When the F6GaInMn(11-20) surface (space group #149) (film thickness 10.9 Å) is calculated with PET-OMat-S (machine-learned potential), the γ_surf is 0.35 J m-2.
We ran GGA-PBEsol on the (110) surface of Cs4KAu5 (space group P4/mmm) (11.7 Å film) and found that its γ_surf is 0.19 J m-2.
We ran MACE-MPA-0 (machine-learned potential) on the Ir2LaScTi(100) surface (space group #119) (film thickness 4.3 Å) and found that its γ_surf is 1.09 J m-2.
When the (001) surface of MnTiF6 (space group Fm-3m) (15.8 Å film) is calculated with GGA-PBEsol, the γ_surf is 0.25 J m-2.
We ran GGA-PBEsol on the (110) surface of Zr2AgIn (space group P4/mmm) (6.6 Å film) and found that its γ_surf is 1.55 J m-2.
When the CuRb2S4V(010) surface (space group #70) (film thickness 9.9 Å) is calculated with GGA-PBEsol, the γ_surf is 0.29 J m-2.
We ran MACE-MPA-0 (machine-learned potential) on the GeSi3TiZr(100) surface (space group #5) (film thickness 4.3 Å) and found that its γ_surf is 1.31 J m-2.
We ran MACE-MPA-0 (machine-learned potential) on the Al5Co4Cu(110) surface (space group #123) (film thickness 8.0 Å) and found that its γ_surf is 1.84 J m-2.
We ran GGA-PBEsol on the LaSc5Zn4(110) surface (space group #123) (film thickness 9.4 Å) and found that its γ_surf is 1.31 J m-2.
We ran r²SCAN on the Cd2MgS5Zn2(010) surface (space group #8) (film thickness 5.9 Å) and found that its γ_surf is 0.55 J m-2.
When the Ru4Ti3Zn(11-20) surface (space group #166) (film thickness 4.3 Å) is calculated with HSE (remark: doubtful: it includes the strain energy of another functional's geometry), the γ_surf is 2.61 J m-2.
When the (11-20) surface of Pt2PdNi3 (space group P3m1) (6.7 Å film) is calculated with PET-OMat-S (machine-learned potential), the γ_surf is 2.03 J m-2.
When the CNb2P MAX phase(11-20) surface (film thickness 8.2 Å) is calculated with r²SCAN, the γ_surf is 2.58 J m-2.
We ran MACE-MPA-0 (machine-learned potential) on the BiGeNaTe3(11-20) surface (space group #156) (film thickness 8.6 Å) and found that its γ_surf is 0.23 J m-2.
We ran WC on the N3NbTiZr(110) surface (space group #107) (film thickness 4.4 Å) (remark: doubtful: it includes the strain energy of another functional's geometry) and found that its γ_surf is 1.58 J m-2.
When the CdMgTe3Zn(010) surface (space group #44) (film thickness 4.5 Å) is calculated with LDA (remark: doubtful: it includes the strain energy of another functional's geometry), the γ_surf is 0.37 J m-2.
We ran optPBE-vdW on the (010) surface of Ag2ZnIn2S5 (space group Cm) (7.9 Å film) (remark: doubtful: it includes the strain energy of another functional's geometry) and found that its γ_surf is 0.48 J m-2.
We ran BLYP on the (010) surface of RhNiCu2 (space group C2/m) (6.4 Å film) (remark: doubtful: it includes the strain energy of another functional's geometry) and found that its γ_surf is 1.54 J m-2.
We ran r²SCAN on the GaNbZn(100) surface (space group #129) (film thickness 9.2 Å) and found that its γ_surf is 2.08 J m-2.
When the (110) surface of NbRhCuIn (space group F-43m) (11.1 Å film) is calculated with r²SCAN, the γ_surf is 1.77 J m-2.
When the BiSc5(100) surface (space group #65) (film thickness 8.9 Å) is calculated with r²SCAN, the γ_surf is 1.05 J m-2.
When the K2Ni3S4(010) surface (space group #70) (film thickness 9.9 Å) is calculated with r²SCAN, the γ_surf is 0.96 J m-2.
We ran PET-OMat-S (machine-learned potential) on the InMg3Zn2(110) surface (space group #123) (film thickness 6.9 Å) (remark: doubtful: the cells may differ in a second way, such as a distortion that only some of them made, so their differences needn't come from the stated change) and found that its γ_surf is 0.56 J m-2.
When the Al2Au3(100) surface (space group #62) (film thickness 17.9 Å) is calculated with GGA-PBEsol, the γ_surf is 1.42 J m-2.